Calculated properties

With HSE06 on r2SCAN geometries, we obtain for a Zn atom (bonded to 4 O; 3.39 Å from the defect) at an O vacancy (charge +2; the missing O was bonded to 2 In and 1 Zn; nearest metals In at 2.4 Å, In at 2.4 Å, Zn at 2.7 Å, Zn at 3.0 Å and Zn at 3.4 Å) in In-Zn-O in the amorphous phase (In:Zn at. ratio 1:3) (remark: such values missed their lab check; a learned potential made the glass) a ⁶⁷Zn C_Q of 22.4 MHz.
With r2SCAN with semicore states, we obtain for a Zn atom (bonded to 4 O at 1.91 to 2.04 Å) in Ga-Zn-O in the amorphous phase (Ga:Zn at. ratio 1:5) (defect-free, quenched sample 4) (remark: such values missed their lab check; a learned potential made the glass) a ⁶⁷Zn C_Q of 22.7 MHz.
With DFT-r2SCAN, we obtain for a Zn atom (bonded to 4 O; 2.96 Å from the defect) at interstitial H (charge -1; as H on metal; nearest metals Ga at 1.6 Å, Zn at 2.5 Å, Zn at 3.0 Å, Zn at 3.1 Å and Zn at 3.2 Å) in Ga-Zn-O in the amorphous phase (Ga:Zn at. ratio 2:1) (remark: such values missed their lab check; a learned potential made the glass; usually not the lowest form at this charge) a ⁶⁷Zn C_Q of 23.4 MHz and a ηQ of 0.26.
With LAK on r2SCAN geometries, we obtain for a Zn atom (bonded to 3 O; 2.12 Å from the defect) at an O vacancy holding one H (charge +1; as H on metal; the missing O was bonded to 4 Zn; nearest metals Zn at 1.7 Å, Zn at 1.9 Å, Zn at 2.1 Å, Zn at 2.4 Å and Zn at 3.4 Å) in Ga-Zn-O in the amorphous phase (Ga:Zn at. ratio 1:2) (remark: such values missed their lab check; a learned potential made the glass) a ⁶⁷Zn C_Q of 46.6 MHz.
Calculations on a Zn atom (bonded to 5 O at 1.94 to 2.22 Å) in amorphous InGaZnO_x (In/Ga/Zn molar ratio 2/1/3) (defect-free, quenched sample 5) with LAK on r2SCAN geometries (remark: such values missed their lab check; a learned potential made the glass) yield a ⁶⁷Zn C_Q of -23.7 MHz.
With HSE06 on r2SCAN geometries, we obtain for a Zn atom (bonded to 4 O; 3.52 Å from the defect) at an O vacancy holding two H (charge 0; as two H on metals; the missing O was bonded to 1 In, 1 Ga and 2 Zn; nearest metals In at 2.1 Å, Zn at 2.1 Å, Zn at 2.1 Å, Ga at 2.5 Å and Zn at 3.4 Å) in amorphous InGaZnO_x (In/Ga/Zn molar ratio 1/1/2) (remark: such values missed their lab check; a learned potential made the glass; the sign means little, as η is near 1) a ⁶⁷Zn C_Q of -19.3 MHz.
With HSE06 on r2SCAN geometries, we obtain for a Zn atom (bonded to 4 O; to 5 O without the defect; 3.11 Å from the defect) at interstitial H (charge -1; as a hydroxyl; nearest metals In at 2.5 Å, In at 2.5 Å, In at 2.7 Å, Zn at 2.8 Å and In at 2.9 Å) in In-Zn-O in the amorphous phase (In:Zn at. ratio 1:1) (remark: such values missed their lab check; a learned potential made the glass; it may ionize in a larger cell; metals trap two of the electrons, and in HSE06 such forms are almost never as stable as charge +1) a ⁶⁷Zn C_Q of 20.9 MHz.
With LAK on r2SCAN geometries, we obtain for a Zn atom (bonded to 4 O; 3.61 Å from the defect) at interstitial H (charge -1; as H on metal; nearest metals Zn at 1.7 Å, Zn at 1.8 Å, Zn at 2.3 Å, Zn at 2.4 Å and Zn at 2.7 Å) in amorphous Ga-Zn oxide (Ga:Zn = 1:1) (remark: such values missed their lab check; a learned potential made the glass; usually not the lowest form at this charge; includes a lasting rearrangement of the glass) a ⁶⁷Zn C_Q of -18.7 MHz.